* Ru [P6_3/mmc], free-standing (0001) slab, 2.99 nm thick,, 14 atomic layers, with 7.9 F atoms/nm² adsorbed in an ordered layer on the top face: r2SCAN (remark: not checked against measurements) adsorption energy per F atom (against ½ F2, negative if bound, without zero-point energy) -3.17 eV
* TiSi2 [Fddd], free-standing (010) slab, 0.62 nm thick,, with a the shortest axis and c the longest, 9 atomic layers, both faces Si-terminated and cut 0.72 Å above the next Ti layer, with 4.9 F atoms/nm² adsorbed in an ordered layer on the top face: RPBE on rescaled r²SCAN geometries (remark: not checked against measurements) adsorption energy per F atom (against ½ F2, negative if bound, without zero-point energy) -4.08 eV
* Al3Sc [Pm-3m], free-standing (111) slab, 3.07 nm thick,, 13 atomic layers, with 3.5 F atoms/nm² adsorbed in an ordered layer on the top face: PBEsol on rescaled r²SCAN geometries (remark: not checked against measurements) adsorption energy per F atom (against ½ F2, negative if bound, without zero-point energy) -4.36 eV